Formula & Case & Functional & Remark & Result \\
\hline
aqueous conversion of [InI2(H2O)4]⁺ (distorted octahedral, singlet) to [InI2(H2O)3]⁺ (trigonal bipyramidal, singlet) & balancing H2O in the liquid state & PBE0-D3(BJ)/SMD//B3LYP-D4 with no outer waters & not checked against measurements & change in standard Gibbs free energy at 25 °C 6.1 kJ/mol \\
hydroxylated cubic bixbyite In2O3(111) (3.4 bridging OH/nm²) & surface In atom (bonded to 5 O, and to O of the adsorbate; 1.3 Å below the adsorbate-free surface's top heavy atom) beside reacted acetylacetone (enol) (split into C5H7O2 (on In) and H (on O)), adsorbate coverage of 0.56 per nm² & r²SCAN on r²SCAN+rVV10 geometries & other products may be lower & Bader charge on In in the ground state 1.94 e; Bader charge on In in the core-hole state, including the charge of the hole 2.38 e \\